{"formula": "fluorine at the coincidence-lattice interface between the (111) face of Cu and the (0001) face of Ti", "case": "one solute atom per 0.66 nm², matched at 4:3 surface cells, rotated by 30°, Ti strained by -0.6% and -0.6%", "xc": "DFT-r2SCAN", "remark": "not checked against measurements; an idealized interface, with no sites tried inside the Ti; the conductor would break within itself first", "surface segregation energy of the solute at the Ti fracture surface relative to a substitutional site in bulk Cu (negative = favorable) [eV]": -4.94}